Computed values

| formula | space group | system | functional | remark | result |
|---|---|---|---|---|---|
| Sr2CuSbO6 | P-1 | - | r²SCAN | - | formation energy per atom -2.05 eV/atom |
| As2HgRb4 | No. 166 | - | r2SCAN+rVV10 | - | shear modulus 6.9 GPa; E-modulus 18 GPa |
| Ag2MnSe4Sn | No. 31 | - | GGA-PBE | - | total magnetic moment per atom 0.00 μ_B/atom |
| TlYSe2 | P63/mmc | - | DFT-LDA | - | mean atomic volume 27.2 A^3/atom |
| Ni3O8Ti2 | No. 12 | - | r2SCAN+U | - | formation energy per atom -1.95 eV/atom |
| V3Tc2F15 | R32 | - | r2SCAN+U | - | largest local moment 2.08 μB; magnetization 0.08 T; magnitude of the spin polarisation of the Fermi-level density of states 100 %; lowest energy among non-FM spin configurations, referenced to FM -94 meV per magnetic atom |
| V2Co21B6 | Fm-3m | - | r²SCAN | the magnetic order is undecided | largest local moment 2.10 μB; magnetization 1.04 T; magnitude of the spin polarisation of the Fermi-level density of states 33 % |
| KMn3O6 | No. 63 | - | GGA-PBE | - | density 3.61 g/cm3; energy relative to competing phases -19 meV/atom; atomisation energy per atom 4.92 eV/atom; DOS at EF 0.63 per eV per atom |
| BLu3O6 | No. 11 | - | GGA-PBE | - | total magnetic moment per atom 0.00 μ_B/atom |
| elpasolite Cl6Cs2NaSm | - | - | r2SCAN+rVV10 | - | formation energy per atom -2.52 eV/atom |
| FeS5Th2 | No. 15 | - | r2SCAN+rVV10 | - | mean atomic volume 21.3 A^3/atom |
| AuBa2IO2 | No. 166 | - | HSE | - | formation energy per atom -1.98 eV/atom |
| U2Fe3Si5 | Ibam | - | r²SCAN | - | largest local moment 2.06 μB; magnetization 0.00 T; magnitude of the spin polarisation of the Fermi-level density of states 0.0 % |
| F5RbTl4 | No. 87 | - | HSE | - | theoretical min. direct gap 3.69 eV |
| CsNaSn2 | No. 14 | without spin polarization | r²SCAN | - | mean atomic volume 39.5 A^3/atom |
| Bi4Pt3Te2 | No. 157 | - | rev-vdW-DF2 | - | density 11.58 g/cm3; energy relative to competing phases 15 meV/atom; DOS at EF 0.42 per eV per atom |
| (C5H10PN)(CH2PN) | No. 1 | - | r2SCAN+D4 | - | density 1.22 g/cm3; energy relative to competing phases 256 meV/atom |
| AsHgSi7Tl | No. 156 | - | HSE | - | theoretical bandgap 0.00 eV |
| Sb5ScU3 | No. 193 | - | r2SCAN+rVV10 | the magnetic order is undecided | total magnetic moment per atom 0.85 μ_B/atom |
| I3LiV | No. 161 | - | GGA-PBE | - | mean atomic volume 29.9 A^3/atom |
| Be2Mn3N | No. 12 | - | r2SCAN+rVV10 | - | total magnetic moment per atom 0.00 μ_B/atom |
| Bi2Br3O4Tl3 | No. 123 | - | r2SCAN+rVV10 | - | formation energy per atom -1.12 eV/atom |
| HfWSi | Pnma | - | r²SCAN | - | mean atomic volume 16.4 A^3/atom |
| Al4LaRh | No. 51 | without spin polarization | r²SCAN | - | compression modulus 94 GPa |